Computed values

Compound  Case  Functional  Remark  Transition-state energy relative to the adsorbed reactant [eV]
reaction Mo(PhEt)2* → Mo(cyclo[C(CHCH3)CHCHCHCHCH])(PhEt)* + H* on Mo(110) precovered with 9.1 NH per nm²  1.75 nm² cell, PhEt: ethylbenzene  optB88-vdW//rev-vdW-DF2  the same calculation in rev-vdW-DF2 missed its lab check on clean surfaces' barriers; the program warned about an electronic state; the layer rearranges into a higher form than its reference, and a lower one may exist  0.85
decomposition of surface-bound CHNH2 to surface-bound CHNH and hydrogen adatom on Ru(0001)  -  RPBE//rev-vdW-DF2  -  1.11